Simulation summary

When Ti2ZrWSi4 [Pm, monoclinic] is calculated with PBE, the mean distance d_avg of the 7 nearest atoms from the W site is 2.670 Å.
When VBC [P-6m2, hexagonal] is calculated with PBEsol, the calculated Eg is 0.00 eV.
We ran rev-vdW-DF2 on ordered Ti0.5Hf0.5Se2 [P-3m1, trigonal] and found that its ρ_calc is 6.492 g/cm3, its avg. NN distance rNN is 2.618 Å, its lattice parameter a is 3.636 Å, its lattice constant c is 12.12 Å and its mean distance d_avg of the 6 nearest atoms from the Hf site is 2.655 Å.
When a 2D sheet of PtPdSe2S2 (uniaxial ε = +1.5% along the shortest lattice translation) is calculated with PBE, the ΔE vs. the undeformed cell is 1.722 meV atom⁻¹ and the σ2D (uniaxial, tensile positive) is 0.787 N/m.
We ran PBEsol on Ag2S [Cmcm] and found that its lattice parameter a is 4.665 Å, its lattice constant b is 6.921 Å, its lattice constant c is 7.179 Å, its ρ_calc is 7.101 g/cm3, its avg. NN distance rNN is 2.422 Å and its minimum first-shell coordination distance d_min of S is 2.396 Å. When Ag2S (acanthite (Ag2S III, monoclinic), P21/c) is measured, the density is 7.248 g/cm³ (298 K, X-ray diffraction).
When YSc2As3 [P4/mmm, tetragonal] is calculated with PBEsol, the DOS within ~0.4 eV of EF is 0.140 states/eV per atom.
When CdCl2 [R-3m, rhombohedral] (+3% biaxial strain parallel to (0001)) is calculated with revPBE+D3(BJ) (remark: doubtful), the hole eff. mass (directional harmonic avg.) is 1.327 mₑ.
We ran LAK on Pd2Si3 [P-3m1, trigonal] (remark: doubtful: it includes the strain energy of another functional's geometry) and found that its formation energy is 0.11 eV atom⁻¹.
When Au2Cu [P-3m1] (-0.75% biaxial strain in the (0001) plane) is calculated with PBEsol, the calculated Eg is 0.00 eV.
We ran PBEsol on ordered Ge0.5Si0.5O2 [Cmmm, orthorhombic] (with the lattice vectors of SnSiO4) and found that its hole eff. mass (directional harmonic avg.) is 1.459 mₑ.
When PdAu [R-3m, rhombohedral] (-0.5% biaxial strain parallel to (10-10)) is calculated with PET-OMAD-S (machine-learned potential), the average volume per atom is 15.6 Å^3/atom.
We ran LAK on Li2GeTeO6 [R3, rhombohedral] (+1% biaxial strain parallel to (0001)) and found that its average volume per atom is 9.7 Å^3/atom.
We ran HSE06@PBE on B1 ZnO and found that its calculated min. direct gap is 3.391 eV. Measurements on ZnO (P63mc) find a band gap of 3.2 eV (300 K).
When NaLaHfSnO6 [I-4, tetragonal] is calculated with r2SCAN, the lattice parameter a is 5.643 Å, the lattice constant c is 8.183 Å, the ρ_calc is 7.074 g/cm3, the avg. NN distance rNN is 2.147 Å, the minimum first-shell coordination distance d_min of La is 2.466 Å and the d_max from La to its first coordination shell is 2.466 Å.
We ran MACE-MPA-0 (machine-learned potential) on Ni2Pt2GeSi3 [Pm, monoclinic] (+1.6% uniaxial deformation along [010], cell otherwise fixed) and found that its ΔE vs. the undeformed cell is 2.130 meV atom⁻¹ and its uniaxial stress (tension positive) is 2.950 GPa.
We ran PBE on Ni3In2 [R-3m, rhombohedral] and found that its ρ_calc is 8.610 g/cm3, its avg. NN distance rNN is 2.605 Å, its lattice parameter a is 5.291 Å, its lattice constant c is 19.37 Å and its mean distance d_avg of the 11 nearest atoms from the Ni site is 2.644 Å.